Calculated properties

Compound; Space group; Functional; L*; a* value; CIE b*; C* value in CIELAB color space
Y3Sc2Mg; P4/mmm; DFT (r2SCAN); 76; -3; -2; 4
Sc3ZnN; Imma; DFT (r2SCAN); 74; -2; 1; 2
SrPtP2; Cmcm; DFT (r2SCAN); 67; 0.00; 0.00; 0.00
LaNi4Sn6; Fmm2; DFT (r2SCAN); 78; 2; 1; 2
YNi2Rh3; P6/mmm; DFT (r2SCAN); 86; 0.00; 2; 2
Y2Ni2Al; C2/c; DFT (r2SCAN); 79; 2; 2; 3
YRh2; P63/mmc; DFT (r2SCAN); 83; 0.00; 3; 3
Ca2YSn9; P4/mmm; DFT (r2SCAN); 92; -1; 4; 5
Y2InGe2; Cmmm; DFT (r2SCAN); 80; 1; 6; 6
BaSrAgSn; F-43m; DFT (r2SCAN); 74; -5; -12; 13
Sc6AsN2S3; C2/m; DFT (r2SCAN); 57; -1; 2; 3
La2RuCuZn; P21/m; DFT (r2SCAN); 81; -1; 3; 3
Co4Rh3; I4/mmm; DFT (r2SCAN); 86; 1; 2; 2
LaNiCu2Zn; Imm2; DFT (r2SCAN); 81; 0.00; 1; 1
Y4SnS2; Cmcm; r2SCAN+rVV10; 69; 2; 0.00; 2
La3Ni2Sn2; Immm; DFT (r2SCAN); 74; -2; 3; 4
Sc2ZnAl3; Pmm2; DFT (r2SCAN); 76; 2; 4; 5
Ni5Pt; P-62m; DFT (r2SCAN); 86; 1; 1; 1
Tl4As; P4/nbm; r2SCAN+rVV10; 82; 1; -3; 3
SrLaRh2Ga4; Amm2; DFT (r2SCAN); 76; 4; 1; 4
CaScHfPt2; I-4m2; DFT (r2SCAN); 72; -4; 7; 8
SrNi3As2; C2/m; DFT (r2SCAN); 73; -1; 5; 5
La2Pd2In; P4/mbm; DFT (r2SCAN); 74; 3; 3; 4
Y3Rh2In4; P-6; DFT (r2SCAN); 77; -1; 3; 3
WRu3; Pmm2; DFT (r2SCAN); 84; -1; 0.00; 1
ZrTa4Ru5; P4/mmm; DFT (r2SCAN); 77; 0.00; -3; 3
CoPd2Pt; P4/mmm; DFT (r2SCAN); 87; 1; 4; 4
ordered MgHf0.5Ti0.5; R3m; DFT (r2SCAN); 89; -5; 5; 7
Sc2Co2Si2C; C2/m; DFT (r2SCAN); 73; 1; -1; 1
Ba4CaMg3; Pmmm; DFT (r2SCAN); 75; 0.00; 1; 1
Ba4MgSb3O12; Im-3m; DFT (r2SCAN); 33; -2; -8; 8
LaCu6Al6; Immm; DFT (r2SCAN); 81; 0.00; -2; 2